DFT results

Hf$_2$CoSb (space group P2$_1$/m)
functional: PET-OMat-S (machine-learned potential)
Debye temperature derived from elastic moduli: 276.4 K

HfZrInN (space group P2/c), 2 + 2 superlattice
functional: MS0
remark: doubtful: it includes the strain energy of another functional's geometry
formation energy from the elements: -1.09 eV/atom